Simulation summary

Compound  Space group  Case  Method  Remark  Result
tetragonal Mg$_{8}$Cu$_{2}$AlZn  P422  -  DFT-HSE06  -  N(E) within ~0.4 eV of E$_{F}$ 0.316 states/eV per atom
tetragonal AgScGeS$_{4}$  I$\bar{4}$  on the lattice of AgAlGeS4  DFT-HSE06  without LO-TO splitting  maximum zone-center phonon frequency (no LO-TO splitting) 410 cm⁻¹